Computed values

trigonal Cs3Tl(SO4)2 (space group P-3m1, No. 164) / DFT (r2SCAN) / valence-band separation Ev1 − Ev2 0.01 eV